Calculated properties

ordered Ba0.5Sr0.5Ge2 [P2/m] by r²SCAN -> mean distance between the germanium site and the 3 closest atoms 2.599 Å
GeH3BCl5NSi [P21/m] by r²SCAN+D3(BJ) -> mean distance between the germanium site and the 3 closest atoms 1.510 Å